Calculated properties

Sc₃NiC₄ (Immm) by PET-OMat-S (machine-learned potential) → atomic volume 11.3 A^3/atom
Co₄GaAlO₇ (P6₃/mmc) by PBE+U → total magnetic moment per atom 0.00 μB per atom
Co₃NiSi₈ (Cmmm) by DFT (LDA) → DOS near EF (about ±0.4 eV) 0.265 states/eV per atom
La3Sc3Tl2C2 (P-4m2), -1.5% biaxial strain in the (001) plane by DFT-PBEsol → lattice parameter along the a axis 4.731 angstrom, lattice parameter c 9.902 angstrom, ρ 7.375 g/cc, nearest-neighbor distance averaged over all atoms 2.541 angstrom, shortest Tl–neighbor distance in the first coordination shell 3.216 angstrom, longest Tl bond length in the first coordination shell 3.644 angstrom
TaReSi (Ima2) by DFT (r2SCAN) → atomic volume 14.9 A^3/atom
Tl3ClBr2 (P-6m2), +2.4% biaxial strain in the (0001) plane, other dimensions held by DFT-PBE → average electron effective mass 0.31 mₑ
Li₂BrCl (Imma) by DFT-PBEsol → total energy with respect to the P4/mmm-ordered phase -2.885 meV per atom
HfNI, ultrathin sheet, in-plane strain: +2%, biaxial by optB88-vdW → electron affinity (EA) 4.41 eV